DFT results

compound	symmetry	system	functional	remark	surface energy per unit area [J/m²]
BaSrCdAs2	Cmc21	(1 0 0) surface plane, 4.5 Å film	HSEsol	doubtful: it includes the strain energy of another functional's geometry	0.70
molybdenum diarsenide (MoAs2)	Cmc21	(0 1 0) surface plane, 11.7 Å film	HSE06	doubtful: it includes the strain energy of another functional's geometry	1.17
MgCd2HgTe4	R3m	(11-20) surface plane, 9.2 Å film	PET-OMat-S (machine-learned potential)	-	0.19
Fr2NaAsBr6	Fm-3m	(1 1 0) surface plane, 7.8 Å film	r²SCAN	-	0.14
TlSbO4	Cmmm	(1 0 0) surface plane, 3.4 Å film	TM	doubtful: it includes the strain energy of another functional's geometry	2.08
Mn2GaGe	I4mm	(110) surface, 7.7 Å film	HSE03	doubtful: it includes the strain energy of another functional's geometry	0.97
TaMo	C2/m	(100) surface, 15.9 Å film	HISS	doubtful: it includes the strain energy of another functional's geometry	3.37
MgLa2Co2	Immm	(0 1 0) surface plane, 8.6 Å film	rMS-RPBEl	doubtful: it includes the strain energy of another functional's geometry	0.90
Ni4Cu3	I4/mmm	(1 0 0) surface plane, 4.9 Å film	r²SCAN	-	2.20
In2Ga3As4Sb	I-4m2	(1 0 0) surface plane, 8.4 Å film	PET-MAD-S 1.6+D3(BJ) (machine-learned potential)	-	0.68
Hf4ZrRh	P4/mmm	(110) surface, 9.1 Å film	rMS-RPBEl	doubtful: it includes the strain energy of another functional's geometry	1.64
LaInPo2	Amm2	(0 1 0) surface plane, 8.9 Å film	GGA-PBEsol	-	0.61
manganese monogermanide (MnGe)	P6/mmm	(10-10) surface plane, 7.2 Å film	HSE06	doubtful: it includes the strain energy of another functional's geometry	0.74
AlB2As3	I-4m2	(1 0 0) surface plane, 7.1 Å film	HSE12s	doubtful: it includes the strain energy of another functional's geometry	1.05
RbAu2PSe4	I222	(0 0 1) surface plane, 13.1 Å film	GGA-PBEsol	-	0.14
cobalt pyrophosphate (Co2P2O7)	P21/c	(0 1 0) surface plane, 14.5 Å film	GGA-PBEsol	not the ground state	0.65